First-principles data

1. monoclinic HfO2, (N_O–Ca_Hf) defect complex, C1-symmetric defect at the 3-fold O site, q = +2: HSE06 at r2SCAN's lattice mean separation of the defect's nitrogen atom from 2 neighbouring oxygen atoms 1.346 angstrom